First-principles data

| formula | case | method | remark | thermodynamic threshold (T = 0 K) [eV] |
|---|---|---|---|---|
| dissociative attachment of a free electron to HfF3(NH2) (gas phase, products HfF2(NH2)⁻ and F) | - | B2GP-PLYP-D3(BJ)//ωB97X-D3(BJ) | not checked against measurements | 6.09 |
| gas-phase dissociative ionization e⁻ + WCpH2 → WH2⁺ (rearranged) + Cp + 2 e⁻ | - | CCSD(T)//ωB97X-D3(BJ) | not checked against measurements; a ground state's spin is unsure | 12.49 |
| gas-phase dissociative electron attachment e⁻ + S(OH)(OiPr) → S(OiPr) + OH⁻ | - | PBE0-D3(BJ)//ωB97X-D3(BJ) | not checked against measurements | 1.43 |
| gas-phase ion-pair formation e⁻ + Mo(CO)5(CNMe) → Mo(CO)4(CNMe)⁻ + CO⁺ + e⁻ | CNMe: methyl isocyanide | B2GP-PLYP-D3(BJ)//ωB97X-D3(BJ) | not checked against measurements | 14.31 |
| gas-phase dissociative electron attachment e⁻ + TiCl3(OEt) → TiCl3⁻ + OEt | - | ωB97M-V//ωB97X-D3(BJ) | not checked against measurements; a structure keeps a stray imaginary mode | 1.65 |
| gas-phase dissociative electron attachment e⁻ + CuCp(N2) → CuCp⁻ + N2 | - | ωB97M-V//ωB97X-D3(BJ) | not checked against measurements; a structure keeps a stray imaginary mode | 0.21 |
| gas-phase dissociative ionization e⁻ + AlH2(OSiMe3) → AlH2⁺ + OSiMe3 + 2 e⁻ | - | B2GP-PLYP-D3(BJ)//ωB97X-D3(BJ) | not checked against measurements | 12.92 |
| ion-pair production in the gas phase (e + ZrCl3(NH2) → ZrCl3⁺ + NH2⁻ + e) | - | B2GP-PLYP-D3(BJ)//ωB97X-D3(BJ) | not checked against measurements | 11.46 |
| (CF3)2CFC(O)CF2⁺ formation from gas-phase C5F10O (e⁻ + C5F10O → (CF3)2CFC(O)CF2⁺ + F + 2e⁻) | parent molecule: perfluoro(3-methyl-2-butanone) | B2GP-PLYP-D3(BJ)//ωB97X-D3(BJ) | this method's mean absolute error is over its lab check's limit | 14.03 |
| ion-pair production in the gas phase (e + HfCl3(NH2) → HfCl3⁺ + NH2⁻ + e) | - | CCSD(T)//ωB97X-D3(BJ) | not checked against measurements | 11.70 |
| dissociative (e,2e) reaction of gas-phase FeOF2 leading to neutral FeF2 and the O⁺ ion | - | CCSD(T)//ωB97X-D3(BJ) | not checked against measurements; a large triples correction | 15.88 |
| EI fragmentation SiCl2(AsH3) + e⁻ → [AsH3]⁺ + SiCl2 + 2e⁻ (gas phase) | - | B2GP-PLYP-D3(BJ)//ωB97X-D3(BJ) | not checked against measurements | 9.91 |
| the gas-phase dissociative ionization e⁻ + IrCp(CNMe) → Ir(CNMe) + Cp⁺ + 2 e⁻ | CNMe: methyl isocyanide | B2GP-PLYP-D3(BJ)//ωB97X-D3(BJ) | not checked against measurements; a ground state's spin is unsure | 11.40 |
| reaction H2S(g) + e⁻ → SH⁺(g) + H⁻(g) + e⁻ | - | PBE0-D3(BJ)//ωB97X-D3(BJ) | not checked against measurements | 13.52 |
| gas-phase dipolar dissociation e⁻ + Se(SH) → Se⁺ + SH⁻ + e⁻ | - | B2GP-PLYP-D3(BJ)//ωB97X-D3(BJ) | not checked against measurements | 10.08 |
| gas-phase dissociative electron attachment e⁻ + SnMe2(NH2)2 → SnMe2(NH2) + NH2⁻ | - | ωB97M-V//ωB97X-D3(BJ) | not checked against measurements | 2.55 |
| gas-phase dissociative ionization e⁻ + SiCl2(NHtBu) → SiCl(NHtBu)⁺ + Cl + 2 e⁻ | - | B2GP-PLYP-D3(BJ)//ωB97X-D3(BJ) | not checked against measurements | 11.04 |
| the gas-phase dissociative ionization e⁻ + AgCl(CO) → Ag(CO) + Cl⁺ + 2 e⁻ | - | r2SCAN-D4//ωB97X-D3(BJ) | not checked against measurements | 17.42 |
| gas-phase dissociative electron attachment e⁻ + ZrCl(OMe)2 → ZrCl(OMe) + OCH3⁻ | - | PBE0-D3(BJ)//ωB97X-D3(BJ) | not checked against measurements; a ground state's spin is unsure | 3.65 |
| dissociative (e,2e) reaction of gas-phase SnHI3 leading to neutral SnI3 and the H⁺ ion | - | ωB97M-V//ωB97X-D3(BJ) | not checked against measurements | 16.15 |
| ZrCl2⁺ formation from gas-phase ZrOCl2 (e⁻ + ZrOCl2 → ZrCl2⁺ + O + 2e⁻) | - | B2GP-PLYP-D3(BJ)//ωB97X-D3(BJ) | not checked against measurements | 14.92 |
| the gas-phase dissociative electron attachment e⁻ + SnCl(NMe2)2 → SnCl(NMe2) + NMe2⁻ | - | B2GP-PLYP-D3(BJ)//ωB97X-D3(BJ) | not checked against measurements | 0.19 |
| dissociative (e,2e) reaction of gas-phase SnCl4(NH3) leading to neutral SnCl3(NH3) and the Cl⁺ ion | - | ωB97M-V//ωB97X-D3(BJ) | not checked against measurements | 16.40 |
| dissociative attachment of a free electron to MoCl4I (gas phase, products MoCl3I⁻ and Cl) | - | ωB97M-V//ωB97X-D3(BJ) | not checked against measurements | -1.29 |
| dissociative (e,2e) reaction of gas-phase GeHI2 leading to neutral GeHI and the I⁺ ion | - | CCSD(T)//ωB97X-D3(BJ) | not checked against measurements | 11.60 |
| dissociative ionization of gaseous Fe(PF3)2 to Fe(PF3)⁺ + PF3 + 2e⁻ by electron impact | - | ωB97M-V//ωB97X-D3(BJ) | not checked against measurements | 7.35 |
| EI fragmentation FSO3H + e⁻ → [OH]⁺ + SO2F + 2e⁻ (gas phase) | parent molecule: fluorosulfonic acid | r2SCAN-D4//ωB97X-D3(BJ) | not checked against measurements | 16.65 |
| dissociative (e,2e) reaction of gas-phase C2F5COF leading to neutral CF2CF2CFO and the F⁺ ion | parent molecule: pentafluoropropionyl fluoride | ωB97M-V//ωB97X-D3(BJ) | - | 22.76 |
| gas-phase dissociative ionization e⁻ + HfMeCl2 → HfCl2⁺ + CH3 + 2 e⁻ | - | PBE0-D3(BJ)//ωB97X-D3(BJ) | not checked against measurements | 10.59 |
| gas-phase dissociative ionization e⁻ + GeCl4(NHMe2) → GeCl3(NHMe2)⁺ + Cl + 2 e⁻ | - | PBE0-D3(BJ)//ωB97X-D3(BJ) | not checked against measurements | 9.36 |
| gas-phase dissociative electron attachment e⁻ + Hf(NMe2)3(NEtMe) → Hf(NMe2)2(NEtMe)⁻ + NMe2 | - | PBE0-D3(BJ)//ωB97X-D3(BJ) | not checked against measurements | 3.89 |
| the gas-phase ion-pair formation e⁻ + Al(vinyl)Cl → Al(vinyl)⁺ + Cl⁻ + e⁻ | - | CCSD(T)//ωB97X-D3(BJ) | not checked against measurements | 7.91 |